DFT results

With EAM (force field), we obtain for NiCu₄ [R-3m] a C44 of 46.08 GPa, a Hill-averaged Poisson ratio of 0.331, a polycrystalline P-wave velocity of 4.960 km s⁻¹, a polycrystalline transverse sound velocity of 2.491 km s⁻¹ and a Debye temperature (elastic) of 366.5 K. Calculations on In2GaP2Sb [P3m1] with PET-MAD-S 1.6 (machine-learned potential) yield a C44 of 26.41 GPa, a Hill-averaged Poisson ratio of 0.291, a Vickers hardness predicted by an empirical model of 4.110 GPa, a polycrystalline P-wave velocity of 4.299 km s⁻¹, a polycrystalline transverse sound velocity of 2.334 km s⁻¹ and a Debye temperature (elastic) of 259.2 K. Calculations on KGaF₄ (potassium tetrafluorogallate) [I-4m2] with PET-MAD-S 1.6 (machine-learned potential) yield a C44 of 15.98 GPa, a Hill-averaged Poisson ratio of 0.272, a polycrystalline P-wave velocity of 3.863 km s⁻¹, a polycrystalline transverse sound velocity of 2.162 km s⁻¹ and a Debye temperature (elastic) of 286.2 K. With MACE-MPA-0 (machine-learned potential), we obtain for ordered Ta₀.₅Nb₀.₅Ru [P4/mmm] a C44 of 42.53 GPa, a Hill-averaged Poisson ratio of 0.354, a polycrystalline P-wave velocity of 4.874 km s⁻¹, a polycrystalline transverse sound velocity of 2.317 km s⁻¹ and a Debye temperature (elastic) of 306.6 K.